Computed values

DFT-HSE06 run on PtCoO2 in R-3m, No. 166, -1.2% biaxial strain in the (0001) plane finished: volume = 10.0 Å³/atom
DFT-HSE06 run on MgCdTe2 in R3m, No. 160, -3% uniaxial strain along [0001] finished: theoretical smallest direct gap = 2.081 eV, energy relative to the unstrained cell = 4.837 meV/atom, uniaxial stress, positive in tension = -1.449 GPa